Simulation summary

When monoclinic Ba3YGa2O8 in C2/m is calculated with DFT (r2SCAN), the conduction-band effective mass at 13° from [101] is 1.6 m0, the electron effective mass m_e* along the b direction is 6.3 m0 and the electron effective mass along a direction 21° from [001] is 9.8 m0.
When rhombohedral Zr2S3 in R-3 is calculated with DFT (r2SCAN), the unscreened Drude plasma energy is 2.90 eV, the minimum Drude plasma frequency over polarization directions is 1.47 eV, the lowest-energy plasmon is 19.76 eV, the localised surface plasmon Q factor (−ε_1/ε_2) for 633 nm light is 0.22, the α_s (opaque sample) is 59 % and the light transmittance τ_v of a 10 nm layer is 71 %.
When MgPd2Al in P4/mmm is calculated with DFT (r2SCAN), the unscreened Drude plasma energy is 7.30 eV, the minimum Drude plasma frequency over polarization directions is 6.76 eV, the lowest-energy plasmon is 15.58 eV, the localised surface plasmon Q factor (−ε_1/ε_2) for 633 nm light is 2.1, the α_s (opaque sample) is 25 % and the light transmittance τ_v of a 10 nm layer is 57 %.
When rhombohedral CuZnTe2 in R3m is calculated with r2SCAN+rVV10, the CIE 1976 lightness is 33, the a* is 2, the CIELAB b* is -27 and the C* is 27.
We ran DFT (r2SCAN) on CePa2Pu3N6 in C2/m and found that its Ce atomic magnetic moment μ(Ce) is -0.42 μB and its Pa atomic magnetic moment μ(Pa) is 0.11 μB.
When monoclinic SrICl in P21/m is calculated with hybrid DFT (HSE06), the calculated E_gap is 5.36 eV.
We ran DFT (r2SCAN) on orthorhombic Y3Mg4Cu4 in Immm and found that its Y 4d contribution to N(E_F) in states per eV per Y atom is 1.35 and its Cu 3d contribution to N(E_F) in states per eV per Cu atom is 0.082.
We ran DFT (r2SCAN) on hexagonal CuTaS2 in P63/mmc and found that its atomic volume is 17.7 Å³/atom.
When monoclinic Ba4Ag3Au in Pm is calculated with DFT (r2SCAN), the elastic stiffness constant C46 is -0.1 GPa.
When monoclinic Tl2Mg3Cl8 in C2/m is calculated with r2SCAN+rVV10, the average Bader charge of Tl is 0.78 e, the average Bader charge of Mg is 1.74 e and the average Bader charge of Cl is -0.85 e.
When monoclinic KBiP2S7 in P21/c is calculated with r2SCAN+rVV10, the calculated direct band gap with SOC is 2.08 eV.
When Mg3In2Sn2 in C2/m is calculated with DFT (r2SCAN), the CIE 1976 lightness is 85, the a* is 1, the CIELAB b* is -2 and the C* is 2.
When rhombohedral KSb(PO4)2 in R-3 is calculated with r2SCAN shifted to the HSE06 gap, the threshold energy for direct absorption of 1 per micrometer is 5.56 eV, the calculated offset of the absorption onset above the band gap is 0.34 eV, the threshold energy for direct absorption of 10 per micrometer is 5.88 eV, the direct absorption coefficient at 589 nm is 0.00 per μm and the ideal solar cell efficiency for a 0.5 μm thick absorber with direct absorption only is 0.0 %.
We ran DFT (r2SCAN) on tetragonal Cu9Ga2Ge in P4/mmm and found that its atomic volume is 12.2 Å³/atom.
We ran DFT (r2SCAN) on tetragonal Fe14ZnAl in P4/mmm and found that its EFG tensor eigenvalue V_zz for Zn is 0.47 ×10²¹ V/m², its η_Q(Zn) is 0.00, its magnitude of the Zn quadrupole coupling constant is 1.39 MHz, its highest pure quadrupole resonance frequency of zinc is 0.416 MHz, its EFG tensor eigenvalue V_zz for Al is 0.20 ×10²¹ V/m² and its η_Q(Al) is 0.00.
We ran DFT (r2SCAN) on triclinic ordered Mg0.5Cd0.5S in P1 and found that its conduction-band effective mass at 10° from [111] is 0.22 m0, its conduction-band effective mass at 24° from [10−1] is 0.24 m0 and its conduction-band effective mass at 20° from [1−10] is 0.25 m0.